With r²SCAN, we obtain for the BCC W(110)/BCC W(110) contact with a cubic (B1) TiN(001) interlayer 6 atomic layers thick (lowest layer named first, shared in-plane supercell holding 15:12:15 surface cells, peak strain 2.2%, angle between close-packed rows across the lower interface 8°, across the upper 8°) (remark: this method missed its lab check; an idealized interface) a work of adhesion per unit area of the upper W to the TiN of 2.49 J/m^2. Calculations on the (110)-oriented all-bcc Mo/Ta/Mo sandwich with a spacer of 2 Ta monolayers (bottom-to-top order, ≤3.1% strain, close-packed directions aligned) with RPBE (remark: the same calculation in r2SCAN missed its lab check; an idealized interface) yield an interfacial adhesion energy between the Ta and the upper Mo of 5.25 J/m^2. Calculations on the C11b MoSi2(110) / CsCl-type RhAl(110) junction (listed from the bottom up, matched at 8:11 surface cells, strained by up to 2.2%, each crystal's close-packed rows turned from the last one's by 13°) with r²SCAN (remark: this method missed its lab check; an idealized interface) yield a work of adhesion of RhAl on MoSi2 of 2.79 J/m^2. With PBEsol, we obtain for the MoSi2(110)/TiN(111)/MoSi2(110) trilayer (C11b MoSi2, 7 atomic layers of Ti-terminated rock-salt TiN) (lowest layer named first, shared in-plane supercell holding 3:7:3 surface cells, peak strain 0.8%, angle between close-packed rows across the lower interface 19°, across the upper 19°) (remark: the same calculation in r2SCAN missed its lab check; an idealized interface) a W_ad (TiN/upper MoSi2) of 4.57 J/m^2.